Simulation summary

orthorhombic Hf2PdPt3Au2 (space group C222) was studied in PET-OMAD-S (machine-learned potential), where its transverse elastic wave velocity in the polycrystal equals 2.144 km s⁻¹ and its elastic-constant Debye temperature TD equals 281.9 K.
Within DFT-PBEsol, VCu3 (space group Pm-3m) (on the lattice of VIr3) is found to have a DOS within ~0.2 eV of EF of 0.668 states/eV per atom, a Fermi-surface average of vF of 3.505 10⁵ m/s, a spin polarisation near the Fermi level of -6.81 %, a largest on-site spin moment of 2.242 μ_B, an intraband plasma frequency ωp (isotropic average) of 4.619 eV and a directionally averaged resistivity–mean free path product of 10.41 10⁻¹⁶ Ω m².
orthorhombic Cu2HgSnSe2Te2 (space group Fmm2) (under uniaxial strain of +1% in the [010] direction, other dimensions fixed) was studied in DFT-HSE06, where its strain energy Es equals 0.714 meV per atom and its uniaxial normal stress (compression negative) equals 0.826 GPa.
orthorhombic Zr4CN (space group Cmmm) was studied in DFT-PBEsol, where its elastic-constant Debye temperature TD equals 487.6 K.